Simulation summary

Calculations on a (11-20)-oriented surface of ordered Ga0.5Al0.5P in P3m1 (9.7 Å thin film) with revPBE+D3 yield a VBM depth below vacuum of 5.57 eV. With HSEsol, we obtain for a (11-20)-oriented surface of Br3Cl3CsKPt in R3m (11.2 Å thin film) a VBM depth below vacuum of 7.49 eV. Calculations on a (110)-oriented surface of zinc blende Si0.5Ge0.5 (hydrogen-terminated film, 9.9 Å thick) with DFT (LDA) yield a VBM depth below vacuum of 4.31 eV. Calculations on the (001) surface of orthorhombic BaBr2 in Pnma (9.9 Å film) with PBEsol+D3(BJ) yield a VBM depth below vacuum of 6.48 eV.